Simulation summary

HISS predicts that Sc4CS3 (Cmmm) has a cell volume per atom of 16.3 A^3/atom.
rev-vdW-DF2 predicts that a V_Ba (q = 0) center in BaAu2SiSe4 (I222, #23) (32 atoms per supercell, pure elements as reference) (remark: doubtful: it includes the strain energy of another functional's geometry) has an E_form of 6.02 eV.
r2SCAN gives a (11-20)-oriented surface of Fe3Co2Ni2 (R3m, #160) (6.2-Å-thick slab) a magnetic moment per atom of 2.04 μ_B/atom.
PBEsol predicts that a Mn_Fe (q = 0) center in Mn2FeSn (F-43m, #216) (supercell size: 32 atoms) (remark: doubtful) has a DOS within ~0.4 eV of EF of 0.733 states/eV per atom, an electron spin polarization in an energy window around EF of 58.34 %, a net spin magnetic moment per cell of 15.15 Bohr magnetons and a largest atomic spin magnetic moment of 2.862 Bohr magnetons.